Simulation summary

According to SOGGA, a thin (101̄0)-oriented layer of Mg₃Ir₂PdIn₃ (slab thickness of about 13 Å, indexed in the ordered cell, In atoms nearest the surface replaced with Ga) has an E_vac − EF of 4.0 eV.

At the PBEsol level, Pd₄Cu₃Al₂ (101̄1) (P3̄m1, No. 164) (9.9 Å thick film) shows an E_vac − EF of 4.6 eV.

At the r2SCAN level, Ta₃WC₃ (112̄0) (R3m, No. 160) (4.6 Å thick film) shows an E_vac − EF of 4.0 eV.

According to MS-PBEl, UIrSi₃ (100) (I4mm, No. 107) (8.2 Å thick film) has an E_vac − EF of 4.1 eV.

At the r2SCAN level, the (11-20) surface of Sc3O (P6322) (8.4 Å film) shows an E_vac − EF of 3.0 eV.

At the PBEsol level, the (111) surface of Rh3Sn (Pm-3m) (6.8 Å film) shows an E_vac − EF of 4.7 eV.

At the PBEsol level, BaLaSi₂ (100) (Cmcm, No. 63) (4.6 Å thick film) shows an E_vac − EF of 2.7 eV.

At the BLYP level, the (001) surface of MnIr4 (I4/m) (7.6 Å film) (remark: not the ground state) shows an E_vac − EF of 4.6 eV.

According to PBEsol, a neutral Se vacancy (VSe) (site 1 of 3) in a sheet of PtTa₂Se₆ (supercell size: 27 atoms) (remark: doubtful) has an E_vac − EF of 5.0 eV.

At the PBEsol level, a thin (110)-oriented layer of SrMgLaIn (about 14 Å thick, with mercury in place of the outermost indium) shows an E_vac − EF of 3.0 eV.

At the r2SCAN level, the (0001) surface of K2NbCl6 (P-3m1) (11.3 Å film) shows an E_vac − EF of 4.1 eV.

According to TM, NiSn₂ (010) (Pnma, No. 62) (8.0 Å thick film) has an E_vac − EF of 4.4 eV.

At the r2SCAN level, MgSc₂Au₂ (100) (P4/mbm, No. 127) (7.6 Å thick film) shows an E_vac − EF of 3.7 eV.

According to PBEsol+D3(BJ)-ATM, Cu₃Si (0001) (P6₃/mmc, No. 194) (10.2 Å thick film) has an E_vac − EF of 5.0 eV.

At the N12 level, a thin (100)-oriented layer of PdNi₄ (~7 Å thick ({211} of the parent cubic lattice), outermost Ni replaced by Pt) shows an E_vac − EF of 5.0 eV.

At the r2SCAN level, ScTi₂Ga₄ (101) (I4/mmm, No. 139) (16.6 Å thick film) shows an E_vac − EF of 4.5 eV.

At the rMS-RPBEl level, ZrNbSn (100) (I4/mmm, No. 139) (8.0 Å thick film) shows an E_vac − EF of 3.9 eV.

At the LDA level, a thin (101̄0)-oriented layer of ScZr₂Zn₆ (~13 Å thick ({11-20} of the parent hexagonal lattice), outermost Zn replaced by In) shows an E_vac − EF of 4.7 eV.

At the PBEsol level, Ta₈Nb₃ (001) (C2/m, No. 12) (10.9 Å thick film) shows an E_vac − EF of 3.8 eV.

At the LDA level, Hf₂TiNi (110) (P4/mmm, No. 123) (6.6 Å thick film) shows an E_vac − EF of 3.6 eV.

According to TASK, a (100) film of IrCu (about 11 Å thick ({111} on the underlying cubic axes), with Ag for the outermost Cu) has an E_vac − EF of 4.8 eV.

According to r²SCAN+SOC, La₄YCu₅ (110) (P4/mmm, No. 123) (5.0 Å thick film) has an E_vac − EF of 2.7 eV.

At the PBEsol level, an I-for-S substitution (I_S) (next to 2 Mo and 1 V) in a sheet of MoVS₄ (substituted fraction x = 1/24) (remark: doubtful) shows an E_vac − EF of 5.6 eV.

According to HSE06, La₃Zn₂Sn₂ (100) (Immm, No. 71) (8.9 Å thick film) has an E_vac − EF of 3.2 eV.